| crystal | symmetry | theory | average volume per atom [Å3/atom] |
|---|---|---|---|
| Bi1 Co2 O6 | P42/mnm | hybrid DFT (HSE06) | 10.5 |
| Ho1 Ni1 Sn1 | Pnma | DFT (r2SCAN) | 19.9 |